Computed values

formula  space group  system  theory  remark  density of states within about 0.2 eV of the Fermi level [states/eV per atom]
HfMoSi2C4  P3m1  -1% biaxial strain in the (0001) plane  r2SCAN+SOC  doubtful: the average over energy may be far from the value at the Fermi level itself, and can even change the other way  0.363